HSE run on zinc-blende BN, substitutional Mn impurity at the B site, q = 0, S = 2, ~D_2d (remark: the ground state is unsure) finished: net spin on all the B atoms = 0.18 electrons, net spin on all the Mn atoms = 3.52 electrons, net spin on all the N atoms = 0.30 electrons